{"formula": "clean Mo(110)", "case": "surface Mo atom (bonded to 10 Mo, and to O and Mo of the adsorbate; level with the adsorbate-free surface's top heavy atom) beside intact adsorbed MoO2Cl2, θ = 0.89 nm⁻²", "xc": "r2SCAN+rVV10", "remark": "partly dissociated, with a bond stretched by over 18%; at best metastable, as a reacted form is lower", "d_min(Mo–Mo) [Å]": 2.66, "largest bonded Mo–Mo distance [Å]": 3.20, "surface–adsorbate Mo–O bond length [Å]": 2.12, "Mo–Mo_ads bond length [Å]": 2.50}